Simulation summary

PBEsol predicts that the (110) surface of Au2AgAl (space group P4/mmm) (6.6 Å film) has a surface energy σ of 1.0 J m⁻².
LDA gives a cadmium-for-gallium substitution (CdGa) (site 5 of 5) in monoclinic ordered Ga$_{0.625}$Al$_{0.375}$P$_{0.25}$As$_{0.75}$ (space group No. 6) (sublattice concentration 1/10) a calculated width of the largest electronic gap close to E$_F$ of 0.796 eV and a calculated E$_{gap}$ (HOMO-LUMO) of 0.000 eV.
LDA gives a neutral yttrium monovacancy (VY) in rhombohedral AlFe$_3$Y$_2$ (space group No. 166) (calculated in a cell of 24 atoms) (remark: doubtful) a total magnetic moment per cell of 20.11 μB.
GAM predicts that orthorhombic Au$_2$CsP (space group No. 63) has an electron band mass of 0.26 m_e.
r2SCAN+SOC gives the (11$\bar{2}$0) hexagonal Ag$_2$Ba surface (space group No. 191) (7.2 Å thick film) (remark: doubtful: it includes the strain energy of another functional's geometry) a surface energy σ of 0.7 J m⁻².
HISS gives a film with its surfaces parallel to the (110) planes of Co$_2$Ir$_3$W (≈8-Å-thick layer, indices in the ordered crystal's lattice basis) a calculated VBM–CBM gap of 0.0 eV.
r2SCAN+SOC predicts that a cadmium-for-indium substitution (CdIn) in rhombohedral InPdPtLa (space group No. 160) (sublattice concentration 1/8) has a density of states within about 0.4 eV of the Fermi energy of 0.465 states/eV per atom.
GAM predicts that the (100) surface of CaAg2Ga2 (space group P4/nmm) (4.3 Å film) (remark: doubtful) has a density of states within about 0.2 eV of the Fermi energy of 0.677 states/eV per atom.
HSE06 gives trigonal Mn$_6$CN$_2$ (space group No. 162) a density of states within about 0.2 eV of the Fermi energy of 0.341 states/eV per atom, a spin polarisation in the vicinity of the Fermi level of -40.01 % and a maximum site-projected spin moment of 2.713 μB.
optPBE-vdW gives a film with its surfaces parallel to the (10$\bar{1}$0) planes of In$_3$RhCa$_3$Ge$_2$ (~13 Å thick, indexed on the ordered crystal's axes, outermost Ca replaced by Y) a density of states within about 0.2 eV of the Fermi energy of 0.590 states/eV per atom.
PET-OMat-S (machine-learned potential) gives Pd3Au3Ag3In5Sn (space group R3) (remark: doubtful: the cell and its end members may not have kept one structure) a mixing energy relative to PdAuAgSn$_2$ and PdAuAgIn$_2$ in the P3m1 structure of -5.619 meV atom⁻¹.
HSE06 gives a neutral selenium monovacancy (VSe) (site 1 of 2) in monoclinic Pb$_7$SSe$_4$Te$_2$ (space group No. 12) (calculated in a cell of 42 atoms) a calculated width of the largest electronic gap close to E$_F$ of 0.860 eV and a calculated E$_{gap}$ (HOMO-LUMO) of 0.860 eV.
PBEsol gives the (11$\bar{2}$0) rhombohedral HfMgAs$_2$ surface (space group No. 160) (9.5 Å thick film) a WF of 4.6 eV.
HSE06 predicts that orthorhombic ordered MgCo$_2$As$_{1.5}$P$_{0.5}$ (space group No. 38) (remark: doubtful) has a V/N of 14 Å^3/atom.
SevenNet-0 (machine-learned potential) gives trigonal ordered Cs$_{0.5}$K$_{0.5}$Te$_{0.5}$Se$_{0.5}$ (space group No. 156) a V/N of 46 Å^3/atom.
optB88-vdW gives cubic ordered In$_{0.25}$Ga$_{0.75}$P (space group No. 221) a V/N of 19 Å^3/atom.